Calculated properties

DFT (PBEsol) gives ordered Ge₀.₇₅Sn₀.₂₅O₂ (C2/m, monoclinic) a min. optical phonon freq. at Γ (imag. as negative) of 134.1 cm⁻¹.
MACE-MPA-0 (machine-learned potential) gives LaMn₂SbBi (P3m1, trigonal) a min. optical phonon freq. at Γ (imag. as negative) of 55.25 cm⁻¹.
PET-OMat-S (machine-learned potential) gives Ti₂CrC₂N (I4mm, tetragonal) a min. optical phonon freq. at Γ (imag. as negative) of 164.7 cm⁻¹.
DFT (PBEsol) predicts that the silver scandium sulfide AgScS₂ (R3m, rhombohedral) has a min. optical phonon freq. at Γ (imag. as negative) of 51.07 cm⁻¹.
DFT (PBEsol) gives Sr2ZnN2 (I4/mmm) (+2% biaxial strain in the (100) plane) a min. optical phonon freq. at Γ (imag. as negative) of 106.7 cm⁻¹.
PET-OMat-S (machine-learned potential) predicts that AuCuNiSn (F-43m) has a min. optical phonon freq. at Γ (imag. as negative) of 103.7 cm⁻¹.
PET-OMAD-S+D3(BJ) (machine-learned potential) gives the indium gallium aluminum arsenide In₃Ga₂AlAs₆ (P-4m2, tetragonal) a min. optical phonon freq. at Γ (imag. as negative) of 39.17 cm⁻¹.
GFN1-xTB (tight binding) gives WSSe (R3m, rhombohedral) (biaxially strained by +0.75% in the (0001) plane) a min. optical phonon freq. at Γ (imag. as negative) of 212.6 cm⁻¹.
MACE-MPA-0 (machine-learned potential) gives Hg2SSe (R-3m) a min. optical phonon freq. at Γ (imag. as negative) of -111.9 cm⁻¹.
DFT (PBEsol) gives δ-TiH₂ (Fm-3m, cubic) a min. optical phonon freq. at Γ (imag. as negative) of 1162 cm⁻¹.
vdW-DF gives BN (P-6m2, hexagonal) (biaxially strained by +1.5% in the (0001) plane) a min. optical phonon freq. at Γ (imag. as negative) of -31.54 cm⁻¹.
revPBE+D3(BJ) gives hcp La (biaxially strained by -0.8% in the (0001) plane) a min. optical phonon freq. at Γ (imag. as negative) of 19.91 cm⁻¹.
PET-OMat-S (machine-learned potential) predicts that the hafnium ruthenium nitride Hf₃RuN₂ (Cc, monoclinic) has a min. optical phonon freq. at Γ (imag. as negative) of 87.29 cm⁻¹.
MACE-MPA-0+D3(BJ) (machine-learned potential) gives Al2TaNbO8 (Cm) a min. optical phonon freq. at Γ (imag. as negative) of 101.9 cm⁻¹.
PET-MAD-S 1.6+D3(BJ) (machine-learned potential) gives the hafnium molybdenum oxide HfMoO₅ (Pm, monoclinic) a min. optical phonon freq. at Γ (imag. as negative) of -282.0 cm⁻¹.
revPBE+D3(BJ) predicts that a 2D form of zinc chloride ZnCl₂ (+2% equibiaxial in-plane strain) has a min. optical phonon freq. at Γ (imag. as negative) of 116.6 cm⁻¹.
DFT (PBE) gives BaPbAsBr (Pmm2) a min. optical phonon freq. at Γ (imag. as negative) of -25.12 cm⁻¹.
DFT (PBEsol) predicts that HgZn3S4 (Pm) (+1% biaxial strain in the (010) plane) has a min. optical phonon freq. at Γ (imag. as negative) of 33.06 cm⁻¹.
SevenNet-0 (machine-learned potential) predicts that the Fe-Pt-Pd-Ni compound FePtPdNi (Pmmm, orthorhombic) has a min. optical phonon freq. at Γ (imag. as negative) of 87.90 cm⁻¹.
DFT (PBEsol) gives CsCl-type LiAg (Pm-3m) (+2% uniaxial strain along [110]) a min. optical phonon freq. at Γ (imag. as negative) of 330.0 cm⁻¹.
PET-MAD-S 1.6 (machine-learned potential) gives TaWMo2N4 (Pmm2) a min. optical phonon freq. at Γ (imag. as negative) of 78.24 cm⁻¹.
PET-OMAD-S (machine-learned potential) gives a 2D form of molybdenum selenide MoSe₂ (-1.5% equibiaxial in-plane strain) a min. optical phonon freq. at Γ (imag. as negative) of 164.8 cm⁻¹.
MACE-MPA-0 (machine-learned potential) gives LiIrGa2 (Fm-3m) a min. optical phonon freq. at Γ (imag. as negative) of 115.3 cm⁻¹.
DFT-LDA predicts that SnBiSbSe₄ (R3m, rhombohedral) has a min. optical phonon freq. at Γ (imag. as negative) of 38.54 cm⁻¹.
PET-OMat-S (machine-learned potential) predicts that ZrPdTe2S2 (P2/m) has a min. optical phonon freq. at Γ (imag. as negative) of -69.25 cm⁻¹.
MACE-MPA-0+D3(BJ) (machine-learned potential) predicts that L12 Pd3Sn (Pm-3m) (+0.5% uniaxial strain along [111]) has a min. optical phonon freq. at Γ (imag. as negative) of 115.5 cm⁻¹.
PET-MAD-S 1.6 (machine-learned potential) predicts that Nb₂Mo₂CAs₃ (P3m1, trigonal) has a min. optical phonon freq. at Γ (imag. as negative) of 97.43 cm⁻¹.
SevenNet-0 (machine-learned potential) predicts that ScRe6Sn6 (P6/mmm) has a min. optical phonon freq. at Γ (imag. as negative) of -77.73 cm⁻¹.
DFT (PBE) gives Cd₅S₂SeTe₂ (I-4m2, tetragonal) a min. optical phonon freq. at Γ (imag. as negative) of 28.19 cm⁻¹.
DFT (PBEsol) gives sinoite (Si₂N₂O) (under an applied pressure of 8 GPa) a min. optical phonon freq. at Γ (imag. as negative) of 207.3 cm⁻¹.
Experimentally, Zr0.5Ti0.5O2 (Pbcn) has a refractive index of 2.2 (film, at 500 nm). DFT (PBE) predicts that ordered Zr₀.₅Ti₀.₅O₂ (P2₁2₁2, orthorhombic) (biaxially strained by -1.5% in the (010) plane) has a min. optical phonon freq. at Γ (imag. as negative) of 96.04 cm⁻¹, an orientationally averaged electronic relative permittivity ε_r,∞ of 6.252 and an isotropically averaged refractive index n(λ → ∞) of 2.500.
DFT (PBEsol) predicts that AuAlTe2 (P-3m1) has a min. optical phonon freq. at Γ (imag. as negative) of 71.98 cm⁻¹.